At the a mean-field microkinetic model on optB88-vdW//rev-vdW-DF2 (worse than guessing on published processes) level, thermal ALD of Ir on Ir(111) using Ir(CH₂CHCH₂)₃ and O₃ (doses: 10 Pa for 2 s then 100 Pa for 10 s, with 5 s purges) (remark: this model missed its lab check; the precursor already loosens a ligand as it lands; the model has no sink for the precursor's carbon, so any that stays limits growth; saturation is unsure, as dense layers rebuild the surface; no growth of Ir, with solid IrO2 favoured; that may be false, as this functional puts deposition too far uphill) shows a net Ir growth per cycle (100 °C) of 0.00 atoms/nm².